{"compound": "the reactant complex of the gas-phase ligand exchange NbI5 + SiH(CH3)3 → NbHI4 + SiI(CH3)3", "system": "singlet", "method": "ωB97X-D3(BJ)", "d(Nb–I) for the bond broken by the reaction [Å]": 2.66, "Mayer bond order (MBO) of the Nb–I bond cleaved during the reaction": 1.22, "d(Si–H) for the bond broken by the reaction [Å]": 1.52, "Mayer bond order (MBO) of the Si–H bond cleaved during the reaction": 0.59, "r(Nb–H) for the bond made in the reaction [Å]": 1.98, "Mayer bond order (MBO) of the Nb–H bond created during the reaction": 0.22}